Calculations on In3GaAlP4As (Cm) with B3LYP yield a calculated electronic band gap of 1.94 eV.

With PBE, we obtain for the (010) surface of YSc3InN5 (Imm2) (4.6 Å film) an electron affinity χ of 2.62 eV.

With revTPSS, we obtain for NiPtCu6 (P-6m2) a near-Fermi-level density of states (DOS, window half-width ≈ 0.4 eV) of 0.583 states/eV per atom.

Calculations on a (001) film of NiP2 (about 14 Å thick, with S for the outermost P) with PBEsol yield a near-Fermi-level density of states (DOS, window half-width ≈ 0.2 eV) of 0.357 states/eV per atom.

Calculations on a germanium substitutional on aluminum in B2 AlRu (Pm-3m) (sublattice concentration 1/16) with rev-vdW-DF2 (remark: doubtful: it includes the strain energy of another functional's geometry) yield a substitutional energy of 0.48 eV.

Calculations on a tellurium substitutional on selenium in Ta2Se (P4/nmm) (sublattice concentration 1/8) with r2SCAN+D3(BJ) yield an a of 3.377 Å, a cell length c of 10.08 Å, a mean distance between the dopant and its 5 nearest neighbours of 2.887 Å and a volume change per atom of 2.212 %.

Calculations on a lanthanum substitutional on strontium in AlAg2SrSb (I4mm) (sublattice concentration 1/5) with PET-OMAD-S (machine-learned potential) yield a substitutional energy of -0.54 eV.

As measured, SnSe2 (P-3m1) has a band gap of 1.0 eV (n-type). Calculations on a sheet of 1T-SnSe2 (P-3m1) (1-layer-thick film) with r2SCAN+D3(BJ) yield a calculated electronic band gap of 1.12 eV.